Formula  Symmetry  Functional  Remark  Compression modulus [GPa]  experimental value
SnPbSi$_{2}$Ge$_{4}$  No. 8  DFT (PBE)  -  53  -
PdPt$_{3}$  No. 221  DFT (PBE)  -  226  -
CoPtNi$_{6}$Si$_{8}$  No. 6  GFN1-xTB (tight binding)  doubtful: it relaxed to a cell whose proportions differ from the given one's by over 8%  107  -
MnNi$_{3}$Ti$_{2}$O$_{8}$  No. 166  SevenNet-0 (machine-learned potential)  -  149  -
Sr2PtAgAs2  P-6m2  DFT (PBEsol)  -  69  -
GeSiO4  Pmmm  PBE+D3  -  233  -
NiRh$_{2}$Te$_{4}$  No. 8  MACE-MPA-0 (machine-learned potential)  -  81  -
CaMgNi$_{4}$O$_{8}$  No. 82  SevenNet-0 (machine-learned potential)  -  112  -
LiAuSn2  P-3m1  DFT-LDA  -  44  -
Hf$_{2}$ZrS$_{4}$Se$_{2}$  No. 12  PBE+D3(BJ)  -  37  -
YInGa$_{4}$Al$_{2}$N$_{8}$  No. 6  PET-MAD-S 1.6+D3(BJ) (machine-learned potential)  -  174  -
H$_{2}$Zn$_{4}$AsPO$_{10}$  No. 1  MACE-MPA-0 (machine-learned potential)  -  55  -
TaAs  No. 109  PET-OMat-S (machine-learned potential)  -  175  -
ordered In$_{0.5}$Ga$_{0.5}$S  No. 187  PBE+D3(BJ)  -  31  -
InGaAl2Sb3As  Pm  DFT (PBEsol)  -  52  -
B1 CdSe  -  optB88-vdW  -  62  bulk modulus 74 GPa (6-coordinate, high-pressure phase)